First-principles data

| formula | space group | system | functional | remark | E_vac − E_CBM [eV] | measured |
|---|---|---|---|---|---|---|
| Ga2AlSb3 | Imm2, #44 | (100) face, 8.8 Å film | LDA | - | 4.0 | - |
| β-gallium(II) sulfide | - | ultrathin sheet, 3 layers | r2SCAN+D4 | - | 3.9 | - |
| β-gallium(III) selenide | - | (010) face, 5.8 Å film | PBE | - | 4.1 | - |
| IGZO | R3m, #160 | (11-20) face, 8.3 Å film | PBEsol+D3(BJ) | - | 4.6 | - |
| ScTeI | - | sheet | PBE | doubtful | 4.5 | - |
| rutile GeO2 | P42/mnm | (110) surface, 12.5 Å film | r2SCAN+D3(BJ)-ATM | - | 6.0 | - |
| M'-yttrium tantalate | P2/c, #13 | (010) face, 16.3 Å film | HSE06@PBE | - | 2.8 | - |
| Bi3SbS2TeSe3 | Cm, #8 | ultrathin sheet, 2 layers | HSE06@PBE | doubtful | 5.4 | - |
| ordered GaSe0.875S0.125 | - | neutral point defect V_Se (site 1 of 3) in a sheet, 32-atom cell | HSE06@PBE | - | 4.3 | - |
| GaAl2P3 | P3m1, #156 | (11-20) face, 5.8 Å film | revPBE | - | 5.0 | - |
| AlSc2N3 | I4/mmm, #139 | (001) face, 19.6 Å film | r2SCAN+rVV10 | - | 2.7 | - |
| calcium nitride bromide | R-3m, #166 | (11-20) face, 7.3 Å film | PBE+D4 | - | 1.8 | - |
| yttrium niobate | P2/c, #13 | (001) face, 10.6 Å film | PBE | - | 3.7 | - |
| KSnAs | - | (10-10) film, about 7 Å thick | PBEsol | - | 2.8 | - |
| Ge2PBr | - | point defect I_Br in a sheet, 1 in 8 | r²SCAN | doubtful | 4.1 | - |
| bismuth oxytelluride | I4/mmm, #139 | (100) face, 7.9 Å film | LDA | - | 4.0 | - |
| ordered In0.5Al0.5Sb | P3m1, #156 | (11-20) face, 8.9 Å film | HSE06@PBE | - | 3.6 | - |
| Bi3Sb5S6Se6 | - | ultrathin sheet | HSE06 | doubtful | 4.5 | - |
| MgZnO2 | P-6m2 | (11-20) surface, 7.0 Å film | PBE | - | 3.6 | - |
| ordered PbSe0.5Te0.5 | R-3m, #166 | (11-20) face, 4.4 Å film | PBEsol | - | 3.5 | - |
| Rb4IrAuC4 | P-3m1, #164 | (11-20) face, 5.5 Å film | PBE | - | 0.8 | - |
| ordered W0.5Mo0.5S2 | - | neutral point defect Mo_W in a sheet, 36-atom cell | PBE0 | - | 3.8 | - |
| CuPt-ordered GaP0.5As0.5 | - | (11-20) face, 6.0 Å film | HSE06@PBE | - | 4.6 | - |
| alpha-quartz silica | P3121, #152 | (0001) face, 9.1 Å film | LDA | - | 4.6 | SiO2 (amorphous): electron affinity = 0.9 eV (300 K, approximate) |